Calculated properties

## Sn2HfGeP4 (Cm)
r2SCAN+D3(BJ) results
calculated Eg^dir: 0.881 eV

## Ag2FrRbTe2 (P-3m1, trigonal), strained +3.38% in shear between [11-20] and [1-100]
PBEsol results
softest optical mode frequency at q = 0 (negative if unstable): 33.86 cm-1

## BaCoIn3 (Pm-3m, cubic)
SevenNet-0 (machine-learned potential) results
remark: without LO-TO splitting
highest phonon wavenumber at q = 0 (without LO–TO splitting): 207 cm-1

## Al2GaN3 (I-4m2, tetragonal), uniaxially strained by +0.8% along [100]
PET-OMat-S (machine-learned potential) results
orientation-averaged phonon thermal conductivity at 300 K: 107.4 W/(m K)
κph(300 K) perpendicular to the c axis: 126.1 W/(m K)
isotopically pure lattice thermal conductivity κ_pure at 300 K, averaged over x, y and z: 112.2 W/(m K)

## PtTiW2 (Ama2, orthorhombic)
PBEsol results
remark: without LO-TO splitting
highest phonon wavenumber at q = 0 (without LO–TO splitting): 349 cm-1

## MgO5Zn4 (I-4, tetragonal)
LDA results
mean atomic volume: 11 Å3/atom

## O4SiTi (Cmmm, orthorhombic), P = 20 GPa
r²SCAN results
mean atomic volume: 9 Å3/atom

## GaInScZn (Pmmm, orthorhombic)
MACE-MPA-0 (machine-learned potential) results
remark: without LO-TO splitting
highest phonon wavenumber at q = 0 (without LO–TO splitting): 220 cm-1

## HKS (P21/m, monoclinic)
PBEsol results
mean atomic volume: 22 Å3/atom

## CoIn2 (P4/mmm, tetragonal)
BEEF-vdW results
Debye temperature (elastic): 283.0 K

## Ti6PdPt (Pm-3), +1.5% biaxial strain in the (110) plane
HSE06 results
mean atomic volume: 16 Å3/atom

## AgTa2 (I4/mmm, tetragonal)
r²SCAN results
mean atomic volume: 18 Å3/atom

## Ge2Si (Fm-3m, cubic)
r2SCAN+rVV10 results
formation energy from the elements: 0.5 eV per atom

## Ta2WMo2 (I4mm)
r2SCAN+SOC results
DOS within ~0.2 eV of EF: 0.500 states/eV per atom

## CoPdZr4 (P4/mmm, tetragonal)
PBEsol results
magnetization M: 0.1 μ_B/atom

## AuBiRb2 (Cmcm, orthorhombic)
MACE-MPA-0 (machine-learned potential) results
formation energy from the elements: -0.4 eV per atom